Simulation summary

At the DD-PBE0 on HSE06 geometries level, Os on C's site in C (space group Fd-3m) (charge -1, spin 1/2, about C3v symmetry, nucleus: C with 4 C at 1.51 to 1.55 Å, 3.82 Å from the atom with the most spin, mean of 3 alike) shows an isotropic ¹³C hyperfine coupling constant of 42.9 MHz, a ¹³C anisotropic hyperfine parameter b (A∥ = a + 2b) of 2.09 MHz and an atomic spin population (Voronoi partitioning) of 0.023 electrons.

At the HSE level, a defect pair of vanadium on the Si site and P on the C site in 4H-carborundum (4H polytype, charge 0, spin 1, on the quasi-cubic site of C and the quasi-cubic site of Si, about C3v symmetry, nucleus: C with 4 Si at 1.87 to 1.89 Å, 4.03 Å from the atom with the most spin, mean of 6 alike) shows an isotropic ¹³C hyperfine coupling constant of 3.21 MHz, a ¹³C anisotropic hyperfine parameter b (A∥ = a + 2b) of 0.49 MHz, an atomic spin population (Voronoi partitioning) of 0.006 electrons, an integrated s spin density inside the atomic PAW sphere of 0.001 electrons and a site-projected net spin of p character (PAW sphere) of 0.003 electrons.

At the PBEsol on HSE06 geometries level, C on Al's site next to Ca on Al's site in α-Al2O3 (space group R-3c) (charge -1, spin 1/2, about C1 symmetry, nucleus: C with 3 O at 1.34 to 1.43 Å, part of the defect and with the most spin) shows an isotropic ¹³C hyperfine coupling constant of 641 MHz, a ¹³C anisotropic hyperfine parameter b (A∥ = a + 2b) of 68.7 MHz and an atomic spin population (Voronoi partitioning) of 0.653 electrons.

According to r²SCAN on HSE06 geometries, a defect pair of Si on the Hf site and C on the O site in hafnium(IV) oxide (HfO2) (space group Pca21, No. 29) (charge +1, spin 1/2, on the O site with 4 Hf at a mean 2.18 Å, about C1 symmetry, nucleus: C with 1 O at 1.43 Å, 1 Si at 1.85 Å and 2 Hf at 2.35 to 2.82 Å, part of the defect and with the most spin) (remark: the electron may be partly the host's own; in a test radical the isotropic part was over 25% off the all-electron value) has an isotropic ¹³C hyperfine coupling constant of 159 MHz and a ¹³C anisotropic hyperfine parameter b (A∥ = a + 2b) of 71.2 MHz.

According to HSE, a defect pair of Mg on the Ga site and C on the O site in monoclinic gallium sesquioxide (charge 0, spin 1/2, on the O site with 3 Ga at a mean 1.91 Å and the Ga site with 6 O at a mean 2.00 Å, about C1 symmetry, nucleus: C with 1 O at 1.42 Å and 2 Ga at 1.93 to 2.02 Å, part of the defect and with the most spin) has an isotropic ¹³C hyperfine coupling constant of 95.4 MHz, a ¹³C anisotropic hyperfine parameter b (A∥ = a + 2b) of 66.4 MHz, an atomic spin population (Voronoi partitioning) of 0.710 electrons, an integrated s spin density inside the atomic PAW sphere of 0.026 electrons and a site-projected net spin of p character (PAW sphere) of 0.356 electrons.